{"formula": "monoclinic Li2AgI3", "sg": "#12", "xc": "r2SCAN+rVV10", "mass density [g/cc]": 5.11, "signed distance to the hull of all other phases (positive above) [meV atom⁻¹]": 17, "cohesive energy [eV/atom]": 2.78}
{"formula": "tetragonal MnGe2", "sg": "#140", "xc": "r2SCAN meta-GGA", "largest atomic magnetic moment [Bohr magnetons]": 2.69, "μ_0M_s [T]": 0.00, "Fermi-level spin polarization magnitude [%]": 0.00, "energetic preference for ferromagnetism over the lowest-lying alternative ordering [meV per magnetic atom]": -18}
{"formula": "monoclinic Si39C41", "sg": "#8", "xc": "HSE06 hybrid DFT", "total magnetic moment per atom [μB/atom]": 0.00}
{"formula": "tetragonal Mg4Ga2N", "sg": "#141", "xc": "r2SCAN meta-GGA", "bulk modulus B0 [GPa]": 74}
{"formula": "monoclinic InSe", "sg": "#12", "case": "hydrogen interstitial (H_i)", "xc": "the study of a defect (r2SCAN+rVV10, against HSE06's band edges)", "energy of formation of the defect with the Fermi energy at the gap centre, in the growth limit that favours it [eV]": 1.27}
{"formula": "Ra2CeRuO6", "sg": "Fm-3m", "xc": "r2SCAN meta-GGA", "calculated band gap [eV]": 0.38}
{"formula": "Zn7BeTeSe7", "sg": "R3m", "xc": "r2SCAN meta-GGA", "shear elastic modulus [GPa]": 31, "modulus of elasticity [GPa]": 80}
{"formula": "cubic In2W3O12", "sg": "#198", "xc": "r2SCAN meta-GGA", "ΔEf [eV/atom]": -2.16}
{"formula": "tetragonal Sr4Sb2Te", "sg": "#122", "xc": "r2SCAN+rVV10", "shear elastic modulus [GPa]": 23, "modulus of elasticity [GPa]": 57}
{"formula": "hexagonal AsN", "sg": "#186", "xc": "r2SCAN+rVV10", "average volume per atom [Å3/atom]": 16.9}
{"formula": "Ba2MgZnAs2F2", "sg": "P-4m2", "xc": "HSE06 hybrid DFT", "calculated min. direct gap [eV]": 1.96}
{"formula": "Sc6Ti20WC26", "sg": "Fm-3m", "xc": "r2SCAN meta-GGA", "shear elastic modulus [GPa]": 168, "modulus of elasticity [GPa]": 406}
{"formula": "monoclinic SrCaBiTaO6", "sg": "#4", "xc": "HSE06 hybrid DFT", "calculated band gap [eV]": 3.87}
{"formula": "Mg4NiRh6Bi6", "sg": "Im-3m", "case": "(110) surface, no spin", "xc": "r2SCAN+rVV10", "γ_surf [J/m²]": 1.01}
{"formula": "orthorhombic MgNb2O4", "sg": "#60", "xc": "DFT (PBEsol)", "mass density [g/cc]": 5.89, "signed distance to the hull of all other phases (positive above) [meV atom⁻¹]": -44}
{"formula": "YNi3P3", "sg": "I4/mmm", "case": "(001) surface, no spin", "xc": "DFT (PBEsol)", "γ_surf [J/m²]": 0.90}